Calculated properties

formula, system, functional, remark, quadrupole coupling C_Q of ¹⁷O [MHz]
amorphous InGaZnO4 of low density (4.75 g/cm³), "O atom (bonded to 1 In, 1 Ga and 1 Zn; to 1 Ga and 2 Zn without the defect; 3.01 Å from the defect) at interstitial H (charge -1; as H on metal; nearest metals Zn at 1.6 Å, Zn at 1.7 Å, Ga at 3.7 Å, In at 3.8 Å and Zn at 3.9 Å)", HSE06 on r²SCAN geometries, "such values missed their lab check; a learned potential made the glass; usually not the lowest form at this charge; includes a lasting rearrangement of the glass; the sign means little, as η is near 1", -4.34